DFT results

BaSrNiSbO6 (#216)
functional: LDA
remark: doubtful: it includes the strain energy of another functional's geometry
formation enthalpy: -2.26 eV atom⁻¹

Hf5MoIr4 (#123)
functional: HSE06
mean atomic volume: 17.5 Å³/atom

Al5GaP5As (Pmm2)
functional: r2SCAN
directionally averaged hole effective mass (harmonic mean): 0.362 m₀

ZrTa3Si3Ge (#6)
functional: LDA
D(E) averaged from about 0.2 eV below to about 0.2 eV above EF: 0.548 states/eV per atom